Calculations on Zn-site Al (Al_Zn) in ZnIr3V2 (P4/mmm) (1 out of 4) with LDA yield a density of electronic states g(E) within roughly 0.4 eV on either side of the Fermi level of 0.838 states/eV per atom. With PET-MAD-S 1.6 (machine-learned potential), we obtain for CuLiNaAs (Ama2) a bulk modulus K of 36 GPa.